At the DFT-r2SCAN level, Ga replacing Al (site 1 of 3) in Pt2NiAl3 [R3m] (1 in every 12 substituted) shows a density of states within about 0.4 eV of the Fermi energy of 0.477 states/eV per atom.